Simulation summary

At the scalar-relativistic MP2 level, a free pair of neutral sodium and sulfur atoms (pair energy minus the sum of the isolated-atom energies, lowest state found) (remark: not checked against measurements) shows an E_int at R = 0.4 Å of 850.4 eV, an E_int at R = 0.45 Å of 652.1 eV, an E_int at R = 0.5 Å of 503.3 eV, an E_int at R = 0.6 Å of 283.5 eV, an E_int at R = 0.7 Å of 163.8 eV and an E_int at R = 0.8 Å of 99.20 eV.
According to scalar-relativistic ωB97M-V, a free pair of neutral silver and mercury atoms (pair energy minus the sum of the isolated-atom energies, lowest state found) (remark: not checked against measurements) has an E_int at R = 0.9 Å of 486.9 eV, an E_int at R = 1 Å of 311.4 eV, an E_int at R = 1.1 Å of 202.8 eV, an E_int at R = 1.2 Å of 133.4 eV, an E_int at R = 1.3 Å of 88.77 eV and an E_int at R = 1.4 Å of 59.06 eV.
At the scalar-relativistic PBE0 level, a free pair of neutral boron and lanthanum atoms (pair energy minus the sum of the isolated-atom energies, lowest state found) (remark: not checked against measurements) shows an E_int at R = 0.15 Å of 9259.3 eV, an E_int at R = 0.2 Å of 5345.4 eV, an E_int at R = 0.25 Å of 3305.9 eV, an E_int at R = 0.3 Å of 2174.4 eV, an E_int at R = 0.35 Å of 1510.3 eV and an E_int at R = 0.4 Å of 1090.7 eV.
According to scalar-relativistic ωB97M-V, a free pair of neutral oxygen and lutetium atoms (pair energy minus the sum of the isolated-atom energies, lowest state found) (remark: not checked against measurements) has an E_int at R = 1.1 Å of 23.43 eV, an E_int at R = 1.2 Å of 11.35 eV, an E_int at R = 1.3 Å of 3.706 eV, an E_int at R = 1.4 Å of -1.151 eV and an E_int at R = 1.5 Å of -4.112 eV.
At the scalar-relativistic r²SCAN level, a free pair of neutral silicon and calcium atoms (pair energy minus the sum of the isolated-atom energies, lowest state found) (remark: not checked against measurements) shows an E_int at R = 1 Å of 80.08 eV, an E_int at R = 1.1 Å of 51.48 eV, an E_int at R = 1.2 Å of 33.18 eV, an E_int at R = 1.3 Å of 21.59 eV, an E_int at R = 1.4 Å of 14.21 eV and an E_int at R = 1.5 Å of 9.455 eV.
According to scalar-relativistic PBE0, a free pair of neutral boron and platinum atoms (pair energy minus the sum of the isolated-atom energies, lowest state found) (remark: not checked against measurements; lacks spin-orbit coupling, which matters here) has an E_int at R = 0.8 Å of 116.4 eV, an E_int at R = 0.9 Å of 66.02 eV, an E_int at R = 1 Å of 36.59 eV, an E_int at R = 1.1 Å of 19.10 eV, an E_int at R = 1.2 Å of 8.533 eV and an E_int at R = 1.3 Å of 2.111 eV.
According to scalar-relativistic PBE0, an isolated pair of neutral Nb and Sb atoms (lowest electronic state found, relative to the separate atoms) (remark: not checked against measurements) has an E_int at R = 0.35 Å of 8264.2 eV, an E_int at R = 0.4 Å of 5666.3 eV, an E_int at R = 0.45 Å of 4051.6 eV, an E_int at R = 0.5 Å of 3005.9 eV, an E_int at R = 0.6 Å of 1734.0 eV and an E_int at R = 0.7 Å of 1014.6 eV.
According to scalar-relativistic ωB97M-V, an isolated pair of neutral Cr and Ru atoms (lowest electronic state found, relative to the separate atoms) (remark: not checked against measurements) has an E_int at R = 1.2 Å of 32.75 eV, an E_int at R = 1.3 Å of 17.42 eV, an E_int at R = 1.4 Å of 8.473 eV, an E_int at R = 1.5 Å of 3.500 eV, an E_int at R = 1.6 Å of 0.913 eV and an E_int at R = 1.8 Å of -0.739 eV.
At the scalar-relativistic Hartree-Fock level, a free pair of neutral zinc and rhenium atoms (pair energy minus the sum of the isolated-atom energies, lowest state found) (remark: not checked against measurements; lacks spin-orbit coupling, which matters here) shows an E_int at R = 1 Å of 167.0 eV, an E_int at R = 1.1 Å of 107.5 eV, an E_int at R = 1.2 Å of 70.59 eV, an E_int at R = 1.3 Å of 47.48 eV, an E_int at R = 1.4 Å of 32.50 eV and an E_int at R = 1.5 Å of 22.39 eV.
According to scalar-relativistic LDA, a free pair of neutral yttrium and lutetium atoms (pair energy minus the sum of the isolated-atom energies, lowest state found) (remark: not checked against measurements) has an E_int at R = 0.35 Å of 9354.2 eV, an E_int at R = 0.4 Å of 6398.2 eV, an E_int at R = 0.45 Å of 4507.8 eV, an E_int at R = 0.5 Å of 3216.2 eV, an E_int at R = 0.6 Å of 1673.3 eV and an E_int at R = 0.7 Å of 940.0 eV.
According to scalar-relativistic r²SCAN, a free pair of neutral tin and iridium atoms (pair energy minus the sum of the isolated-atom energies, lowest state found) (remark: not checked against measurements; lacks spin-orbit coupling, which matters here) has an E_int at R = 1.1 Å of 193.8 eV, an E_int at R = 1.2 Å of 124.7 eV, an E_int at R = 1.3 Å of 80.29 eV, an E_int at R = 1.4 Å of 50.70 eV, an E_int at R = 1.5 Å of 31.32 eV and an E_int at R = 1.6 Å of 18.68 eV.
According to scalar-relativistic LDA, an isolated pair of neutral Ne and Ga atoms (lowest electronic state found, relative to the separate atoms) (remark: not checked against measurements) has an E_int at R = 1.6 Å of 2.942 eV, an E_int at R = 1.8 Å of 1.280 eV, an E_int at R = 2 Å of 0.533 eV, an E_int at R = 2.2 Å of 0.188 eV, an E_int at R = 2.4 Å of 0.033 eV and an E_int at R = 2.6 Å of -0.029 eV.
At the scalar-relativistic CCSD(T) level, a free pair of neutral helium and fluorine atoms (pair energy minus the sum of the isolated-atom energies, lowest state found) (remark: not checked against measurements) shows an E_int at R = 0.6 Å of 24.99 eV, an E_int at R = 0.7 Å of 16.51 eV, an E_int at R = 0.8 Å of 11.79 eV, an E_int at R = 0.9 Å of 8.135 eV, an E_int at R = 1 Å of 5.453 eV and an E_int at R = 1.1 Å of 3.634 eV.
According to scalar-relativistic CCSD(T), an isolated pair of neutral Ar and Lu atoms (lowest electronic state found, relative to the separate atoms) (remark: not checked against measurements) has an E_int at R = 1.6 Å of 15.15 eV, an E_int at R = 1.8 Å of 7.395 eV, an E_int at R = 2 Å of 3.627 eV, an E_int at R = 2.2 Å of 1.851 eV, an E_int at R = 2.4 Å of 1.022 eV and an E_int at R = 2.6 Å of 0.615 eV.
At the scalar-relativistic Hartree-Fock level, a free pair of neutral sodium and barium atoms (pair energy minus the sum of the isolated-atom energies, lowest state found) (remark: not checked against measurements) shows an E_int at R = 1.8 Å of 9.637 eV, an E_int at R = 2 Å of 5.681 eV, an E_int at R = 2.2 Å of 3.564 eV, an E_int at R = 2.4 Å of 2.361 eV, an E_int at R = 2.6 Å of 1.618 eV and an E_int at R = 2.8 Å of 1.129 eV.
At the scalar-relativistic PBE0 level, a free pair of neutral yttrium and xenon atoms (pair energy minus the sum of the isolated-atom energies, lowest state found) (remark: not checked against measurements) shows an E_int at R = 3.75 Å of 0.039 eV.